When U2ScNa3N6 (C2/m) is calculated with r2SCAN, the energy offset between the first and second valence bands is 0.28 eV.
We ran r2SCAN+rVV10 on TaHSe2 (R3m) and found that its energy offset between the first and second valence bands is 0.56 eV.
When La2ZnTiO6 (lanthanum zinc titanate) (R-3) is calculated with r2SCAN, the energy offset between the first and second valence bands is 0.03 eV.
When SmLiFr2I6 (Fm-3m) is calculated with r2SCAN+rVV10, the energy offset between the first and second valence bands is 0.00 eV.
When Ca2BaGeBr8 (P2/m) is calculated with r2SCAN+rVV10, the energy offset between the first and second valence bands is 0.56 eV.
We ran r2SCAN+rVV10 on BeTl2Cl4 (P21/m) and found that its energy offset between the first and second valence bands is 0.00 eV.
When HfHSBr (R3m) is calculated with r2SCAN+rVV10, the energy offset between the first and second valence bands is 1.24 eV.
We ran r2SCAN on CuPO3 (R-3) and found that its energy offset between the first and second valence bands is 0.00 eV.
We ran r2SCAN on Ba2PtO8H8 (Pbca) and found that its energy offset between the first and second valence bands is 0.00 eV.
When SnBaOTe (Pnma) is calculated with r2SCAN+rVV10, the energy offset between the first and second valence bands is 0.00 eV.
We ran r2SCAN+rVV10 on Al2Po3 (Imm2) and found that its energy offset between the first and second valence bands is 1.12 eV.
We ran r2SCAN+rVV10 on C14H9Cl2N3O3S (P-1) and found that its energy offset between the first and second valence bands is 0.02 eV.
When AlPTe4 (P-42c) is calculated with r2SCAN+rVV10, the energy offset between the first and second valence bands is 0.20 eV.
We ran r2SCAN+rVV10 on PbAc2S4 (I-42d) and found that its energy offset between the first and second valence bands is 0.00 eV.
We ran r2SCAN on Ta7InO19 (P-6c2) and found that its energy offset between the first and second valence bands is 0.00 eV.
We ran r2SCAN+rVV10 on TlGaTe2 (thallium gallium ditelluride) (I4/mcm) and found that its energy offset between the first and second valence bands is 0.46 eV.